In3AlPNSb2 (Pm) by BEEF-vdW -> density of states within about 0.4 eV of the Fermi level 0.164 states/eV per atom
BeZn2Ge3As6 (C2) by r2SCAN+SOC -> density of states within about 0.4 eV of the Fermi level 0.040 states/eV per atom
Zn7S2Se2Te3 (C2/m) by r2SCAN meta-GGA -> density of states within about 0.4 eV of the Fermi level 0.172 states/eV per atom
intermetallic MgYAu2 (P4/mmm) by HSEsol -> density of states within about 0.4 eV of the Fermi level 0.409 states/eV per atom